First-principles data

Calculations on a substitutional lutetium impurity at the scandium site in B6Sc2Ti (space group P-31m) (1 in every 12 substituted) with HSEsol yield a N(E) within ~0.4 eV of E_F of 0.212 states/eV per atom.
Calculations on the (001) facet of Pd12W (space group Im-3) (d_slab = 3.7 Å) with BLYP yield a N(E) within ~0.2 eV of E_F of 1.191 states/eV per atom.
With WC, we obtain for a neutral phosphorus-on-gallium antisite defect (next to 2 As and 2 P) in Al4As5Ga3P2 (space group I-4m2) (28-atom cell, chemical potentials of the pure elements) (remark: doubtful: it includes the strain energy of another functional's geometry) a formation energy E_f of 2.29 eV.
Calculations on the (110) facet of Ni2ScZn (space group P4/mmm) (d_slab = 8.8 Å) with PBEsol yield a specific surface energy of 1.35 J m-2.
Calculations on Hf substituting for Sr (11-fold site) in Sr6PtBi2 (space group P-62m) (1 in 18) with PBEsol yield a ΔE_sub of 2.25 eV.
Calculations on a substitutional copper impurity at the cobalt site (site 5 of 6) in Co6NiPd (space group P3m1) (4.17% Cu doping) with r²SCAN+rVV10 yield a N(E) within ~0.4 eV of E_F of 0.785 states/eV per atom, a spin polarization around the Fermi energy of -66.68 %, a M_tot per cell of 46.2 μ_B and a maximum local spin moment of 2.058 μ_B.
Calculations on the (10-10) facet of AlO3Si (space group P-31m) (d_slab = 16.4 Å) with HSE06 yield an electron affinity of 1.60 eV.
Calculations on the (10-11) facet of CHf2N4 (space group P-3m1) (d_slab = 5.7 Å) with PBEsol yield an electron affinity of 2.89 eV.
Calculations on the (110) facet of BiGa2Ge (space group I-42d) (d_slab = 8.5 Å) with HSE06 yield a calculated bandgap of 0.00 eV.
With HSE06, we obtain for Ag3NaSSe3Zr (space group R3m) a mass density of 4.702 g/cm3, a ⟨d_NN⟩ of 2.569 Å, an a-axis lattice constant of 8.851 Å, a unit-cell edge length c of 11.04 Å, an average distance between Se and its 5 nearest neighbours of 2.720 Å and an average distance between S and its 5 nearest neighbours of 2.608 Å.
Calculations on a (100) slab of Cu5Pd7 (approximately 7 Å in thickness, {10-10}-oriented with respect to the parent hexagonal axes) with MGGAC yield a N(E) within ~0.2 eV of E_F of 1.228 states/eV per atom.
Calculations on a 2D sheet of HgSe (space group Pnma) (N = 2 layers) with HSE06+D3 yield a calculated min. direct gap of 1.372 eV and a directional harmonic mean hole mass ⟨1/m_h*⟩⁻¹ of 0.240 m_0. When bulk HgSe (F-43m) is measured, the band gap is 0.0 eV (zero-gap material).
Calculations on AgPt5 (space group Pm) with r2SCAN yield a mean atomic volume of 15.6 Å³/atom.
With r²SCAN+SOC, we obtain for a substitutional chlorine impurity at the selenium site in CuSc2Se4 (space group I41/amd) (1 in every 16 substituted) a N(E) within ~0.4 eV of E_F of 0.463 states/eV per atom.
Calculations on AgS4YZr (space group Imma) with MS0 (remark: doubtful: it includes the strain energy of another functional's geometry) yield a formation energy per atom of -1.59 eV per atom.
Calculations on a substitutional gallium impurity at the germanium site (next to 1 C) in ordered Ge2.5Si4.5C (space group Pmm2) (1 in every 20 substituted) with GFN1-xTB (tight binding) yield a N(E) within ~0.4 eV of E_F of 0.141 states/eV per atom.